Simulation summary

aqueous oxidation of the Si-C bond of Si(OH)3-CH3 (a cluster model of a low-k organosilicate) by H2O2 with F⁻, 3 extra explicit H2O, preassociated etchant at 1 mol/L, multistep oxidation by DLPNO-CCSD(T)/CBS//B3LYP-D4 plus ωB97M-V/SMD solvation (remark: this method missed its lab check) → free energy of activation ΔG_act (25 °C, max. rise from reactants or any prior minimum) 147.3 kJ mol⁻¹, log10 k (Eyring, per bond, k in s⁻¹, 25 °C, 1 M preassociated etchant) -13.0
gas-phase ion-pair dissociation e⁻ + MoF₅(NCO) → MoF₄(NCO)⁺ + F⁻ + e⁻ by r2SCAN-D4//ωB97X-D3(BJ) (remark: not checked against measurements) → thermochemical reaction threshold ΔE(0 K) 9.76 eV
polar orthorhombic ZrO₂ whose cation sites are 6.25% Gd and 3.12% Ce, with 1.56% of the O sites vacant to compensate, 0 GPa, one Zr₂₉Gd₂CeO₆₃ quasirandom supercell, spatially uniform +P to −P switching, tetragonal pathway by r2SCAN+rVV10 → average anion displacement during polarization switching, measured against the cations 0.488 angstrom, mean effective charge of an anion over its switching displacement -1.98 e
the first transition state in the aqueous cleavage of the Si-Si bond of Si(SiH3)2(OH)-SiH3 (a cluster model of silicon) by HO2⁻ (keeping its O-O bond), 3 further explicit waters, etchant at 1 mol/L, associative path; at this point: Si-O forms by ωB97M-V/SMD//B3LYP-D4 → Wiberg bond order (WBO) of the silicon–silicon bond to the leaving group 0.93, IAO charge on the central Si atom 0.59 e, IAO partial charge of the leaving silicon atom 0.33 e, Wiberg bond index of the forming Si–O bond 0.19
gas-phase reaction HfH(NMe2)3 → HfH(NMe2)2 + NMe2 by a collision-limit estimate on ωB97M-V//PBE0-D3(BJ) (remark: not checked against measurements) → log10 k∞ (s⁻¹), upper bound, 200 °C -25.5, log10 k∞ (s⁻¹), upper bound, 300 °C -17.5, log10 k∞ (s⁻¹), upper bound, 400 °C -12.0
tetragonal (P42/nmc) Hf0.75Zr0.25O2, stress-free, one quasi-random Hf24Zr8O64 cell by r2SCAN+rVV10 (remark: not checked against measurements) → Hill average of the bulk modulus, KH 206 GPa, arithmetic mean of the Voigt and Reuss shear moduli 75 GPa
Cu₂O(100) with bridging OH at an areal density of 5.6/nm², standing in for copper's native oxide, inhibitor layer of ethanol (bound by EtOH + OH* → C2H5O* + H2O), simulation cell cross-section 1.43 nm² by optB88-vdW//r2SCAN+rVV10 (remark: r2SCAN+rVV10 missed its lab check on layers' densities and losses) → reaction energy per newly adsorbed molecule as the surface density rises from 4.2 to 4.9 molecules/nm² -0.22 eV, reaction energy per newly adsorbed molecule as the surface density rises from 4.9 to 5.6 molecules/nm² -0.25 eV
reaction Ru(C6H6)(chd)* → Ru(chd)* + C6H6* on Ru(10-15), chd: 1,3-cyclohexadiene by RPBE//rev-vdW-DF2 (remark: this method puts whole depositions too far uphill) → energy of reaction with all species adsorbed separately -2.18 eV
diamond cubic Si (Fd-3m), Ga on Si's site next to Pt on Si's site, net spin 0 μB at charge +1 and 1 μB at charge 0 by DD-r2SCAN (remark: such values missed their lab check) → PL FWHM (0 K, electron capture, initial charge +1) 0.10 eV, PL band width W(0 K) for hole capture by the 0 state 0.09 eV
ZnInGaO₄ (R3m, #160), W dopant on an In site (W_In), ordered structure, +3 charge state by HSE (remark: its small supercell probably lowers the symmetry) → minimum tungsten–oxygen separation r_min 1.88 angstrom, W–O stretching force constant for the nearest O atom 14.6 eV/Å², d(W–O) for the 2nd–3rd nearest O atoms 1.91 angstrom, bond-stretching force constant between tungsten and each of its 2nd to 3rd closest oxygen atoms 10.9 eV/Å², d(W–O) for the 4th–5th nearest O atoms 1.96 angstrom, k_stretch(W–O) for the 4th–5th nearest O 6.0 eV/Å²
amorphous Si3N4 with 4.3 NH2 and 4.3 NH per nm², tricarbonyl(trimethylenemethane)ruthenium adsorbed on a full inhibitor layer of pivalic acid (bound by tBuCOOH + NH2* → C5H9O2* + NH3; 3.4 per nm²), less one molecule per cell,, 1.16 nm² cell by transition-state theory on ωB97M-V//r2SCAN+rVV10 (remark: not checked against measurements; one patch of a glass that a learned potential made; the slab has a lower form; with estimated vibrations) → Arrhenius parameter Ea of molecular desorption at 250 °C 0.71 eV, log10 of the first-order rate constant for molecular desorption in s⁻¹ at 150 °C 9.1, log10 of the first-order rate constant for molecular desorption in s⁻¹ at 250 °C 10.8, log10 of the first-order rate constant for molecular desorption in s⁻¹ at 350 °C 11.8
glassy SiO_x at x = 1.5 (Si₄₄O₆₆ structural model), reaction Si-Si + NH3 → Si-NH2 + H-Si of one molecule with one Si-Si bond, at one 2.34 Å bond picked as typical, with the attacked Si bonded to 2 O and 2 Si, and the leaving Si to 4 Si at angles of 96°, 97° and 104° to the bond by PBE0-D3(BJ) on r2SCAN+rVV10 geometries (remark: the same calculation in r2SCAN+rVV10 missed its lab check on reaction energies; the glass is a bond-switching model) → net reaction energy E_rxn (reference: molecule in vacuum and empty glass matrix, negative values favorable) 0.63 eV
otherwise H-covered Si(001)-2×1, with one C atom just under the site, reaction SiHCl3(g) → SiHCl2* + Cl* (dissociative adsorption) at the two atoms of one dimer (bare Si and bare Si), 2.36 nm² cell by r2SCAN+rVV10 → d(Si-Si) of the new bond, product 2.33 angstrom, new Cl-Si bond length in the product 2.08 angstrom
(110) surface of molybdenum, initially bare, with 4.8 hydrogen atoms added per square nanometer, recoil ejection of H from the surface, T = 0 K, cell area A = 0.84 nm², outward recoil ⊥ surface, outermost H bound to 3 substrate Mo atoms by r2SCAN molecular dynamics (remark: this method missed its lab check on differences between elements' cohesive energies; from the kinematics of one elastic head-on hit from behind, so not a sputtering threshold) → minimum He projectile energy E_min for the threshold recoil 4.92 eV, minimum Ne projectile energy E_min for the threshold recoil 17.4 eV, minimum Ar projectile energy E_min for the threshold recoil 32.9 eV, minimum Kr projectile energy E_min for the threshold recoil 67.3 eV, minimum Xe projectile energy E_min for the threshold recoil 105 eV, min. e-beam energy for threshold recoil 1.45 keV
(111)-oriented CoSi₂ with a bare surface ending in the atomic planes Si, Co, Si, surface Co atom (bonded to 7 Si, and to Si of the adsorbate; 0.4 Å below the adsorbate-free surface's top heavy atom) beside reacted SiMeCl3 (split into CH3Cl2Si (on Co and Si) and Cl (on Co and Si)), coverage 0.91 × 10¹⁴ cm⁻² by PBEsol ΔSCF on r2SCAN+rVV10 geometries (remark: its lab check passed, but had no case like this; other products may be lower) → cobalt 2p3/2 core-electron binding energy shift (ΔCEBE) from the same level in the substrate 0.24 eV
a free-standing (010) film of 6 cation layers cut from monoclinic (P21/c) ZrO2, at -3% biaxial strain, bare by HSE06 on r2SCAN+rVV10 geometries (remark: not checked against measurements) → γ_surf (mean of both faces, relative to the equally strained crystal) 1.26 J m-2, E − E_bulk(monoclinic P21/c, unstrained) 391.7 meV per cation, parent-crystal energy at the film's strain, referenced to the bulk monoclinic P21/c phase at zero strain 60.0 meV per cation, abs(E_vac(top face) − E_vac(bottom face)) 0.00 eV
fluorite-type AuIn₂, orientation-averaged, single crystal, diffuse surface scattering (p = 0) by PBEsol + a Boltzmann size-effect model (remark: not checked against measurements; its bulk resistivity comes from a calculation that missed its lab check) → thin-film resistivity at 295 K and 5 nm thickness 18.0 μΩ·cm, thin-film resistivity at 295 K and 10 nm thickness 13.1 μΩ·cm, thin-film resistivity at 295 K and 20 nm thickness 10.3 μΩ·cm, thin-film resistivity at 295 K and 50 nm thickness 8.59 μΩ·cm
Si–N hydrolysis (cluster: Si(CH₃)(NH₂)₂-NHSiH₃, model for: SiCN, reagent and solvent: water), associative reaction in pure water with 3 more waters included explicitly by ωB97M-V/SMD//B3LYP-D4 (remark: this method missed its lab check) → ΔG_TS4 relative to the sum of the isolated reactants (Si-N scission, T = 25 °C) 20.7 kJ mol⁻¹, relative free energy of the product complex (PC) at 25 °C, with the sum of the isolated reactants set to zero -37.4 kJ mol⁻¹
methylated a-SiO₂ (SiOCH model) with 2.8 Si-CH₃ and 1.4 OH per nm², reaction [C4H12NSi]* + CoCp(CO)2 → [C4H12NSi]Co(C5H5)(CO)* + CO (CoCp(CO)2 = dicarbonyl(cyclopentadienyl)cobalt) at a full inhibitor layer of bis(dimethylamino)dimethylsilane (bound by SiMe2(NMe2)2 + H* → SiC4H12N* + C2H7N; 0.7 per nm²), surface cell area 1.45 nm², p = 10 Pa by transition-state theory on r2SCAN+rVV10 (remark: not checked against measurements; one patch of a glass that a learned potential made; the slab may have a lower form; with estimated vibrations) → Arrhenius activation energy Ea with the adsorbed state as initial state, T = 250 °C 1.69 eV, log10 of the attempt frequency for reaction from the adsorbed state in s⁻¹ at 250 °C 12.3, log k (base 10, k in s⁻¹) for the surface reaction from the adsorbed state at 250 °C -4.1, log10 kr (reverse reaction, kr in s⁻¹) at 250 °C 12.1, log10 of the reaction probability at 250 °C -16.9
reaction Sc(Me-amd)3* → Sc(Me-amd)2* + Me-amd* on Al/Sc-terminated Al3Sc(111), Me-amd: N,N'-dimethylacetamidinate by RPBE//rev-vdW-DF2 (remark: this method puts whole depositions too far uphill) → energy of reaction with all species adsorbed separately -0.38 eV
bare W(110), reaction [CHO2]* + MoCl5 → Cl* + [CHO2]MoCl4* at a full inhibitor layer of HCOOH (bound by HCOOH → CHO2* + ½ H2; 7.4 per nm²), less one molecule per cell,, 1.48 nm² cell, gas at 10 Pa by transition-state theory on optB88-vdW//r2SCAN+rVV10 (remark: not checked against measurements; the product can fall back, so it assumes a further step that takes 1 s; with estimated vibrations) → log10 of the site-normalized net reaction rate in s⁻¹ at 250 °C, with competing channels neglected -3.0, log10 of the site-normalized net reaction rate in s⁻¹ at 400 °C, with competing channels neglected -2.9, log10 of the site-normalized net reaction rate in s⁻¹ at 550 °C, with competing channels neglected -4.9
a-HfO₂ slab with 6.7 surface OH per nm², (cyclopentadienyl)tris(dimethylamido)hafnium adsorbed on a full inhibitor layer of CF3COOH (bound by CF3COOH + OH* → C2O2F3* + H2O; 4.2 per nm²), simulation cell cross-section 1.19 nm² by r2SCAN+rVV10 (remark: not checked against measurements; one patch of a glass that a learned potential made) → adsorption energy of the intact molecule, negative when bound -0.76 eV
gas-phase dissociative ionization e⁻ + SiH3(SMe) → SiH2(SMe)⁺ + H + 2 e⁻ by PBE0-D3(BJ)//ωB97X-D3(BJ) (remark: not checked against measurements) → thermochemical reaction threshold ΔE(0 K) 10.63 eV
amorphous In-Ga-Zn oxide (In:Ga:Zn = 5:1:6), O atom (bonded to 3 In and 1 Zn; 1.92 Å from the defect) at interstitial H (charge -1; as a hydroxyl; nearest metals Zn at 2.3 Å, Zn at 2.4 Å, In at 2.7 Å, In at 2.7 Å and In at 3.1 Å) by r²SCAN (remark: such values missed their lab check; a learned potential made the glass; metals trap two of the electrons, and in HSE06 such forms are almost never as stable as charge +1; includes a lasting rearrangement of the glass; the sign means little, as η is near 1) → oxygen-17 quadrupolar coupling C_Q 2.42 MHz, EFG asymmetry parameter η 0.98